Na₂InSbCl₆ (No. 146) / r2SCAN+rVV10 / average electron effective mass: 2.10 mₑ
Nd2W3O12 (C2/c) / r2SCAN / average electron effective mass: 2.00 mₑ
Tl₂B₄O₇ (No. 2) / r2SCAN / average electron effective mass: 4.30 mₑ
BaCd₂(AsO₄)₂ (No. 148) / r2SCAN / average electron effective mass: 0.36 mₑ
Ba3La2Ti2Nb2O15 (P-3m1) / r2SCAN / average electron effective mass: 1.90 mₑ
CaGa2Se4 (Cccm) / r2SCAN+rVV10 / average electron effective mass: 0.38 mₑ
Sr₅Al₂As₆ (No. 55) / r2SCAN+rVV10 / average electron effective mass: 0.37 mₑ
ordered Cs₁.₅Na₁.₅Bi (No. 156) / r2SCAN+rVV10 / average electron effective mass: 0.13 mₑ
C₁₅H₁₁I₂MnN₃ (No. 15) / r2SCAN+rVV10 / average electron effective mass: 13.00 mₑ
Rb₂CoS₂ (No. 72) / r2SCAN+rVV10 / average electron effective mass: 11.00 mₑ
KSnP (R3m) / r2SCAN+rVV10 / average electron effective mass: 0.35 mₑ
NaCaOF (P4/mmm) / r2SCAN / average electron effective mass: 0.49 mₑ
AlMo₄Se₈ (No. 216) / r2SCAN / average electron effective mass: 9.80 mₑ
YBiO₂I₂ (No. 99) / r2SCAN+rVV10 / average electron effective mass: 0.28 mₑ
silver neptunyl(V) selenite (No. 2) / r2SCAN / average electron effective mass: 16.00 mₑ
Tutton salt K₂Ni(SeO₄)₂·6H₂O / r2SCAN+U / average electron effective mass: 0.63 mₑ
Ra₂SrS₃ (No. 164) / r2SCAN+rVV10 / average electron effective mass: 0.45 mₑ
K₃TiBr₇ (No. 8) / r2SCAN+rVV10 / average electron effective mass: 7.50 mₑ
Cs₃RhH₆ (No. 225) / r2SCAN / average electron effective mass: 0.59 mₑ
Tl2Ag2CdF6 (C2/m) / r2SCAN / average electron effective mass: 1.10 mₑ
RbBiSe₂ (No. 166) / r2SCAN+rVV10 / average electron effective mass: 0.22 mₑ
Ag₃TaI₂F₆ (No. 12) / r2SCAN / average electron effective mass: 0.49 mₑ
AgAsS₂ (No. 4) / r2SCAN / average electron effective mass: 0.40 mₑ
Cs₃LaF₆ (No. 12) / r2SCAN / average electron effective mass: 0.52 mₑ